cubic tetrairon nitride (space group Pm-3m, no. 221), oxygen substituting for nitrogen, doped with 12.5% oxygen / PBE / DOS near E_F (about ±0.4 eV): 0.945 states/eV per atom / spin polarisation near the Fermi level: -49.66 % / net magnetic moment of the simulation cell (spin only): 78.36 μ_B / highest spin moment of any atom: 2.908 μ_B
tetragonal PtNiSi2 (space group P4mm, no. 99), lead substituting for platinum, doped with 12.5% lead / r2SCAN+rVV10 / DOS near E_F (about ±0.4 eV): 0.374 states/eV per atom
Pd2InSb (space group P4/mmm) / PBEsol / DOS near E_F (about ±0.4 eV): 0.371 states/eV per atom
orthorhombic VW2NbS8 (space group Pmm2, no. 25), neutral vacant sulfur site (site 3 of 4), 24-site supercell / PBE / DOS near E_F (about ±0.4 eV): 0.358 states/eV per atom / spin polarisation near the Fermi level: -14.18 % / highest spin moment of any atom: 0.985 μ_B
Hf2Ti3CN4 (space group R-3m), B substituting for N (next to 3 Hf and 3 Ti), 25% B / PBEsol / DOS near E_F (about ±0.4 eV): 0.352 states/eV per atom
NbSi2C3 (space group P3m1) / PBEsol / DOS near E_F (about ±0.4 eV): 0.367 states/eV per atom
monoclinic Ti3Zr2N5 (space group C2/m, no. 12) / optB86b-vdW (remark: doubtful: the k-mesh, or the interpolation on it, may be too coarse) / DOS near E_F (about ±0.4 eV): 0.411 states/eV per atom
monoclinic Zr3PtS4Te4 (space group Pm, no. 6), neutral vacant zirconium site (site 2 of 3), 24-site supercell / rev-vdW-DF2 / DOS near E_F (about ±0.4 eV): 0.304 states/eV per atom
rhombohedral HfNbC2 (space group R-3m, no. 166), zirconium substituting for niobium, 1/7 substitution / r2SCAN / DOS near E_F (about ±0.4 eV): 0.273 states/eV per atom
rutile-type ruthenium(IV) oxide, iridium substituting for ruthenium, 1/8 substitution / r2SCAN / DOS near E_F (about ±0.4 eV): 0.524 states/eV per atom
cubic TaCoSb (space group F-43m, no. 216) / PBEsol (remark: doubtful) / DOS near E_F (about ±0.4 eV): 1.030 states/eV per atom
Ti3V2Ge3 (space group P63/mcm), Fe substituting for V, 1 in 8 / LAK (remark: doubtful) / DOS near E_F (about ±0.4 eV): 0.556 states/eV per atom / spin polarisation near the Fermi level: 2.17 % / net magnetic moment of the simulation cell (spin only): 4.179 μ_B / highest spin moment of any atom: 2.784 μ_B
WMoSi4 (space group Cmme) / PBE / DOS near E_F (about ±0.4 eV): 0.129 states/eV per atom
cubic La3Co4Sn13 (space group Pm-3n, no. 223) / r2SCAN (remark: doubtful) / DOS near E_F (about ±0.4 eV): 0.371 states/eV per atom
hexagonal IrRh2Co9 (space group P-62m, no. 189) / PBE / DOS near E_F (about ±0.4 eV): 1.125 states/eV per atom / spin polarisation near the Fermi level: -33.75 % / highest spin moment of any atom: 1.771 μ_B / ΔH_mix relative to IrCo3 (P-6m2) and RhCo3 (P-6m2): -2.756 meV per atom
tetragonal Mn3PtNi8 (space group P4/mmm, no. 123) / PBE / DOS near E_F (about ±0.4 eV): 1.002 states/eV per atom / spin polarisation near the Fermi level: 0.15 % / highest spin moment of any atom: 3.381 μ_B